Simulation summary

formula  symmetry  theory  remark  average volume per atom [Å^3/atom]
CaHO2V  P4/mmm  AM05  not the ground state; doubtful  10.1
AlGa5N6  P31m  PBEsol  -  11.2